| Crystal | Symmetry | Case | Functional | Remark | Result |
|---|---|---|---|---|---|
| ZnBe3Se3S | Pmn2_1 | - | HSE06 hybrid DFT | - | calculated energy gap 3.93 eV |
| NbRh | P4/mmm | - | r2SCAN meta-GGA | - | modulus of rigidity 81 GPa; modulus of elasticity in tension 218 GPa |
| Cu16Zn8TiSi7Te16S16 | P2 | - | r2SCAN with spin-orbit coupling | - | valence-band-edge spin splitting calculated with r²SCAN 41 meV; coefficient of the k-linear term in the valence-band-edge spin splitting calculated with r2SCAN 0.29 eV Å; Rashba contribution to the spin texture at the valence band edge (r2SCAN) 4 %; uniaxial share of the spin texture around the valence band maximum, calculated with r2SCAN 100 %; overall uniaxial spin fraction at the valence band maximum in r²SCAN 97 % |
| B3AsP2 | P3m1 | (10-10) slab | r2SCAN+rVV10 | - | surface energy per unit area 1.61 J m-2 |
| WMo2C3 | P-6m2 | - | r2SCAN meta-GGA | - | modulus of rigidity 267 GPa; modulus of elasticity in tension 649 GPa |
| MnNi3Al4 | R-3m | (01-15) slab | r2SCAN meta-GGA | - | surface energy per unit area 1.78 J m-2 |
| FeV2N3 | P-6m2 | - | r2SCAN meta-GGA | - | modulus of rigidity 202 GPa; modulus of elasticity in tension 485 GPa |
| Mn3Zn2N | P4_132 | - | r2SCAN meta-GGA | the magnetic order is undecided | net spin moment 0.00 μB/atom |
| KZr6C4Te4 | P2/m | - | r2SCAN+rVV10 | - | net spin moment 0.00 μB/atom |
| LaZrN2 | R-3m | - | r2SCAN+rVV10 | - | modulus of rigidity 120 GPa; modulus of elasticity in tension 299 GPa |
| NaTa4Ni20Cu4Te4 | I4/mmm | - | r2SCAN+rVV10 | - | modulus of rigidity 29 GPa; modulus of elasticity in tension 78 GPa |
| BaPtSn | P2_13 | (110) slab | the study of adsorption in BEEF-vdW (on RPBE's structures) | - | σ_BEEF-vdW(ΔE_ads(H)) 0.09 eV; BEEF-vdW ensemble standard deviation of the CO adsorption energy 0.19 eV; BEEF-vdW error estimate for the adsorption energy of H relative to that of CO 0.13 eV |
| ScIrZn | Cmcm | (130) slab | r2SCAN meta-GGA | - | vacuum work function 3.89 eV |
| Na6Ba2SrTe6 | Pnma | - | r2SCAN+rVV10 | - | net spin moment 0.00 μB/atom |
| CaAs2O6 | P-31m | - | SCAN | - | net spin moment 0.00 μB/atom |
| Fe3Ni | Cmmm | (111) slab | r2SCAN meta-GGA | - | vacuum work function 4.47 eV |
| Ca13Bi3Se4I9 | R3 | - | HSE06 hybrid DFT | - | calculated E_g^dir 2.00 eV |
| WCrSi | I4/mmm | - | DFT (PBEsol) | - | heat of formation -0.07 eV/atom |
| BaCu2GeSe2S2 | Ama2 | elements: metals | r2SCAN meta-GGA | another defect is cheaper | lowest antisite pair formation energy 2.22 eV |
| NdRh6Sb4 | P-6m2 | - | r2SCAN meta-GGA | - | cell volume per atom 18.3 Å³/atom |
| lutetium orthoaluminate perovskite | - | (112) slab | r2SCAN meta-GGA | - | surface energy per unit area 1.74 J m-2 |
| ZrTa2C | Cmmm | - | r2SCAN meta-GGA | - | modulus of rigidity 52 GPa; modulus of elasticity in tension 142 GPa |
| NaSr3SbO6 | C2/c | (110) surface | r2SCAN meta-GGA | may be polar | surface energy per unit area 0.94 J m-2 |
| δ3-molybdenum mononitride | - | (10-10) slab, slab: large | RPBE | - | hydrogen adsorption energy calculated with the RPBE functional -0.52 eV |